Computed values

Crystal  Space group  Case  Theory  Remark  Result
Hf3TiBi2P2  P3m1  -  LDA  -  density of states within about 0.2 eV of the Fermi level 0.305 states/eV per atom
IrAl3  P63/mmc  Cd on the Ir site, 25% Cd  LDA (VWN)  doubtful: the cells may differ in a second way, such as a distortion that only some of them made, so their differences needn't come from the stated change  density of states within about 0.4 eV of the Fermi level 0.277 states/eV per atom
ZrSc7Pt4Zn2  C2/m  close pair  PBEsol  -  density of states within about 0.4 eV of the Fermi level 0.785 states/eV per atom; interaction energy of the pair (negative for attraction) 0.007 eV
Hf5TiNi4Zn2  I4/mmm  -  GAM  -  density of states within about 0.4 eV of the Fermi level 1.082 states/eV per atom
Ta2Re2W3  Cm  -  r2SCAN+SOC  doubtful: it includes the strain energy of another functional's geometry  formation energy -0.15 eV/atom
ZrOsAs  P31m  neutral C interstitial, 27-atom cell, from the pure elements  PET-OMAD-S (machine-learned potential)  -  formation energy 1.25 eV
In5GaTeSe5  Cm  free-standing 2D crystal, 1 layer  TASK  doubtful  electron affinity 3.59 eV
CsKMnCl4Br2  I-4m2  -  HSE06  -  magnetic moment 0.33 μB/atom
Mo2CrRuN4  P-3m1  O on the N site (next to 3 Mo and 3 Ru), 1 in 16  HSE06  -  density of states within about 0.4 eV of the Fermi level 0.281 states/eV per atom; spin polarisation near the Fermi level -3.21 %; net spin moment of the cell 5.145 μB; largest spin moment on one atom 2.460 μB
NbMo2Al8  C2/m  (100) surface, 9.1 Å film  PBEsol  -  work function 3.98 eV
Nb4Au(100) surface  C2/m  6.7 Å film  HSEsol  doubtful: it includes the strain energy of another functional's geometry  surface energy 3.73 J/m2
SrScPt2Zn  I-4m2  (100) surface, 8.3 Å film  r²SCAN  -  surface energy 1.11 J/m2
CdSb2  P-3m1  Pb on the Sb site, 1 in 18  HSE06  -  density of states within about 0.4 eV of the Fermi level 0.363 states/eV per atom
Y5Bi4S(001) surface  I4/m  6.1 Å film  r2SCAN+SOC  -  computed band gap 0.00 eV
Ba2CuO4  I4/mmm  Co on the Cu site, 1 in 5  r2SCAN+rVV10  -  density of states within about 0.4 eV of the Fermi level 0.438 states/eV per atom; spin polarisation near the Fermi level -27.86 %; net spin moment of the cell 3.354 μB; largest spin moment on one atom 2.091 μB
Ag2CuPO4  P1  -  PBEsol0  -  computed widest gap near the Fermi level 2.260 eV; computed gap between filled and empty levels 2.260 eV